We ran r2SCAN+rVV10 on BiInTa2O8 (P2/c) and found that its formation energy is -2.57 eV per atom. We ran DFT (r2SCAN) on kesterite Cu2ZnSnSe4 (I-4, #82) and found that its free path beyond which half of the heat is carried at 300 K by the Boltzmann equation in r2SCAN is 225.7 nm and its share of the heat-carrying phonons' scattering that is by four-phonon collisions at 300 K by the Boltzmann equation in r2SCAN is 16.4 %. We ran AMSET (r2SCAN's bands fitted to HSE06's, without spin-orbit coupling) on Ag1 Ba1 F1 Se1 (P4/nmm, #129) (temperature: 300, bands: hse06, carriers: electrons, doping: 19) and found that its mobility of electrons at 300 K by AMSET is 36 cm²/(V s), its mobility of electrons at 300 K by AMSET along the second-best axis is 40 cm²/(V s), its share of polar phonons in the pure crystal's scattering of electrons at 300 K is 100 %, its rate at which polar phonons scatter electrons in the pure crystal at 300 K is 142.5 per ps, its mobility with 10¹⁹ electrons per cm³ at 300 K by AMSET is 84 cm²/(V s) and its conductivity with 10¹⁹ electrons per cm³ at 300 K by AMSET is 135 S/cm. We ran DFT (r2SCAN) on the (10-11) facet of hexagonal close-packed Ru and found that its surface energy is 3.16 J/m².